Calculated properties

alpha-SrTa2O6, substitutional Re impurity at the Ta site (Re_Ta), 1 in 8; r²SCAN+D3(BJ)-ATM (remark: doubtful: differences from other cells or methods may come from unequal k-meshes, smearings or other settings); largest spin moment on one atom: 1.029 μB
H6AsNO4 [I-42d], Si substituting for As, 1 in 4; AM05 (remark: doubtful: the cell's symmetry or starting geometry may have kept it from a lower structure); largest spin moment on one atom: 0.223 μB
CaAgTeI [No. 12]; r²SCAN+D3(BJ); hole mass (harmonic mean over directions): 0.561 m_e
Pb2Sn2Se3Te [No. 47]; r2SCAN meta-GGA; lattice constant a: 4.364 Å; lattice constant b: 6.231 Å; lattice constant c: 8.721 Å